Computed values

Q: What does DD-r2SCAN give for interstitial nitrogen (N(i)) in 4H-SiC [P63mc] (net spin 1 μB at charge +2 and 0 μB at charge +1) (remark: such barriers missed their lab check, and real ones can be far lower)?
A: The Eb,p (classical, CC diagram, q = +1 before capture) is 0.03 eV and the Marcus hole-capture barrier, q = +1 is 0.04 eV.

Q: What does DD-r2SCAN give for Al on Ga's site next to a vacancy of O in InGaZnO4 [P2/m] (with its cations ordered, on the O site with 1 Ga + 3 In neighbours at a mean 2.15 Å, net spin 0 μB at charge +2 and 1 μB at charge +1) (remark: one charge is never the lowest (negative U); the pair isn't bound at some charges; such barriers missed their lab check, and real ones can be far lower)?
A: The Eb,p (classical, CC diagram, q = +1 before capture) is 1.39 eV.

Task: estimate the DD-r2SCAN result for a substitutional beryllium impurity at the hafnium site (Be(Hf)) in m-HfO2 (net spin 0 μB at charge 0 and 1 μB at charge -1, in a metastable form at charge 0) (remark: it has rearranged away from the named sites; the same atoms are lower as another defect; a lower electronic state was found; one charge is never the lowest (negative U); the host also self-traps holes; such barriers missed their lab check, and real ones can be far lower).
Answer: Eb,p (classical, CC diagram, q = -1 before capture) 0.35 eV

Task: estimate the DD-r2SCAN result for a substitutional sulfur impurity at the nitrogen site (S(N)) in β-Si3N4 (on the N site with 3 Si neighbours at a mean 1.73 Å, net spin 0 μB at charge +1 and 1 μB at charge 0) (remark: one charge is never the lowest (negative U); one vibration describes it poorly; the carrier changes its orbital on the way; from an extrapolated curve; such barriers missed their lab check, and real ones can be far lower).
Answer: height of the crossing point above the initial-state minimum in the configuration coordinate diagram, electron capture at q = +1 0.01 eV

Q: What does HISS give for interstitial Ge in diamond cubic Si [Fd-3m] (net spin 0 μB at charge 0 and 1 μB at charge -1) (remark: such barriers missed their lab check, and real ones can be far lower)?
A: The height of the crossing point above the initial-state minimum in the configuration coordinate diagram, electron capture at q = 0 is 0.00 eV and the activation barrier for capture of an electron at charge 0, Marcus model is 0.00 eV.

Task: estimate the r2SCAN result for a substitutional scandium impurity at the silicon site (Sc(Si)) in α-quartz SiO2 [P3221] (net spin 1 μB at charge 0 and 0 μB at charge -1) (remark: from an extrapolated curve; such barriers missed their lab check, and real ones can be far lower).
Answer: Eb,p (classical, CC diagram, q = -1 before capture) 0.06 eV

Q: What does HSE06 give for a vacancy of Ga next to a vacancy of N in wurtzite GaN [P63mc] (net spin 1 μB at charge -1 and 0 μB at charge -2) (remark: the carrier changes its orbital on the way; from an extrapolated curve; such barriers missed their lab check, and real ones can be far lower)?
A: The Eb,p (classical, CC diagram, q = -2 before capture) is 0.81 eV.

Q: What does DD-r2SCAN give for a substitutional sulfur impurity at the oxygen site (S(O)) in α-Al2O3 [R-3c] (net spin 1 μB at charge +5 and 0 μB at charge +4) (remark: it has rearranged away from the named sites; an unsure charge correction; such barriers missed their lab check, and real ones can be far lower)?
A: The Eb,p (classical, CC diagram, q = +4 before capture) is 0.03 eV and the Marcus hole-capture barrier, q = +4 is 0.03 eV.

Task: estimate the r2SCAN result for a substitutional osmium impurity at the zirconium site (Os(Zr)) in monoclinic ZrO2 [P21/c] (net spin 1 μB at charge -3 and 0 μB at charge -4, in a metastable form at charge -3) (remark: one charge is never the lowest (negative U); the host also self-traps holes; such barriers missed their lab check, and real ones can be far lower).
Answer: Eb,p (classical, CC diagram, q = -4 before capture) 2.16 eV and Marcus hole-capture barrier, q = -4 2.02 eV

Q: What does r2SCAN give for interstitial carbon (C(i)) in beta-Ga2O3 (net spin 1 μB at charge +3 and 0 μB at charge +2, in a metastable form at charge +2) (remark: one charge is never the lowest (negative U); one vibration describes it poorly; the host also self-traps holes; such barriers missed their lab check, and real ones can be far lower)?
A: The Eb,p (classical, CC diagram, q = +2 before capture) is 0.07 eV.